- C7H5Br2NO2 (space group P-1): r²SCAN + SOC valence spin splitting 0.00 meV, valence spin splitting coefficient α 0.00 eV Å, conduction spin splitting 0.00 meV, conduction spin splitting coefficient α 0.00 eV Å
- Pb4Y3BiO14 (space group R-3m): r²SCAN + SOC valence spin splitting 0.00 meV, valence spin splitting coefficient α 0.00 eV Å, conduction spin splitting 0.00 meV, conduction spin splitting coefficient α 0.00 eV Å
- monoclinic C$_{10}$H$_{10}$F$_4$N$_3$NbO (space group Cc): r²SCAN + SOC valence spin splitting 0.00 meV, conduction spin splitting 0.00 meV
- tetragonal Cl$_4$CuLa (space group I4$_1$/amd): r²SCAN + SOC valence spin splitting 0.00 meV, valence spin splitting coefficient α 0.00 eV Å, conduction spin splitting 0.00 meV, conduction spin splitting coefficient α 0.00 eV Å
- trigonal CeNa$_2$P$_2$ (space group P$\bar{3}$m1): r²SCAN + SOC valence spin splitting 0.00 meV, valence spin splitting coefficient α 0.00 eV Å, conduction spin splitting 0.00 meV, conduction spin splitting coefficient α 0.00 eV Å
- Cs2Se2 (space group Pbam): r²SCAN + SOC valence spin splitting 0.00 meV, valence spin splitting coefficient α 0.00 eV Å, conduction spin splitting 0.00 meV, conduction spin splitting coefficient α 0.00 eV Å
- orthorhombic K$_2$MgPb (space group Cmcm): r²SCAN + SOC valence spin splitting 0.00 meV, valence spin splitting coefficient α 0.00 eV Å, conduction spin splitting 0.00 meV, conduction spin splitting coefficient α 0.00 eV Å
- rhombohedral AuF$_2$Li (space group R$\bar{3}$m): r²SCAN + SOC valence spin splitting 0.00 meV, valence spin splitting coefficient α 0.00 eV Å, conduction spin splitting 0.00 meV, conduction spin splitting coefficient α 0.00 eV Å
- rhombohedral K$_7$NbO$_{24}$S$_6$ (space group R$\bar{3}$): r²SCAN + SOC valence spin splitting 0.00 meV, valence spin splitting coefficient α 0.00 eV Å, conduction spin splitting 0.00 meV, conduction spin splitting coefficient α 0.00 eV Å
- rhombohedral Ba$_2$CeO$_6$Po (space group R$\bar{3}$): r²SCAN + SOC valence spin splitting 0.00 meV, valence spin splitting coefficient α 0.00 eV Å, conduction spin splitting 0.00 meV, conduction spin splitting coefficient α 0.00 eV Å
- hexagonal Cs$_6$MoP$_4$ (space group P6$_3$mc): r²SCAN + SOC valence spin splitting 0.00 meV, conduction spin splitting 0.00 meV
- triclinic C$_{11}$H$_{19}$ClN$_2$Pd (space group P$\bar{1}$): r²SCAN + SOC valence spin splitting 0.00 meV, valence spin splitting coefficient α 0.00 eV Å, conduction spin splitting 0.00 meV, conduction spin splitting coefficient α 0.00 eV Å